compound & space group & case & theory & remark & vertical emission energy if radiative (electron capture at charge +2) [eV] & vertical photoionization energy (hole release from charge +2) [eV] \\
\hline
β-Si3N4 & P63/m & Al on Si's site next to a vacancy of N, on the N site with 3 Si neighbours at a mean 1.73 Å, net spin 0 μB at charge +2 and 1 μB at charge +1 & DFT-r2SCAN & a lower electronic state was found; one charge is never the lowest (negative U); such energies were too low in their lab check & 2.13 & 2.85 \\